Simulation summary

compound & space group & case & theory & remark & result \\
\hline
L12 Ni3Sn & Pm-3m & +0.5% biaxial strain in the (001) plane & OFR2 & - & average band velocity magnitude at E$_{F}$ 1.471 10⁵ m/s; strain energy 0.410 meV per atom; mean in-plane stress σ$_{∥}$ (positive = tensile) 1.337 GPa \\
TlLaTe$_{2}$ & R-3m, no. 166 & - & optB88-vdW & - & C$_{13}$ 22.48 GPa; C$_{33}$ 45.36 GPa; C$_{44}$ 24.06 GPa; Poisson's ratio (Voigt–Reuss–Hill average) 0.262; v$_{L}$ (polycrystal) 2.894 km s⁻¹; aggregate shear-wave velocity V$_{S}$ 1.644 km s⁻¹ \\
Mg2MnWO6 & P21/c & - & GGA-PBEsol & - & mean Mg-site bond distance (CN = 8) 2.349 Å \\
In$_{2}$Cu$_{2}$Te$_{3}$S & C2, no. 5 & +2.4% strain applied along the [001] axis & r²SCAN & - & volume 28.0 Å³ per atom \\
AlPt$_{2}$Ti & P4/mmm, no. 123 & - & HSE12 & - & K$_{0}$ 216 GPa \\
PdCo$_{4}$Ni & P3m1, no. 156 & keeping the PtCo$_{4}$Pd lattice & r²SCAN & - & average DOS within approximately ±0.2 eV of the Fermi level 0.745 states/eV per atom; spin polarization near E$_{F}$ -65.17 %; largest on-site spin moment 2.106 μ_B \\
C8H10N2 & P21/c & at 6 GPa & TASK & - & hole conductivity effective mass (directional harmonic mean) 1.243 m_0 \\
MnBa$_{2}$Se$_{4}$ & Fmmm, no. 69 & - & HSE & not the ground state & calculated VBM–CBM gap 0.00 eV \\